Calculated properties

cesium barium tin selenide (Cs₄BaSn₃Se₉) in R3, no. 146
functional: r2SCAN+rVV10
formation energy: -1.16 eV/atom

Ba₂Cu₂Te₄O₁₁Br₂ in P1̄, no. 2
functional: r2SCAN+U
formation energy: -1.60 eV/atom